r2SCAN+U predicts that GaMn2MgO6 (P1) has a saturation magnetization of 0.83 T. r2SCAN predicts that Ag5Ca3F12 (P-62m) has a saturation magnetization of 0.041 T and a spin polarization ratio at the Fermi level of -85 %.